## HfFeIrZn (space group F-43m)
r2SCAN+rVV10 results
remark: doubtful: the run may have ended in a false, metastable or unconverged electronic or spin state
formation energy: -0.33 eV atom⁻¹

## Ba2NH (barium nitride hydride) (space group No. 164)
vdW-DF2 results
formation energy: -0.91 eV atom⁻¹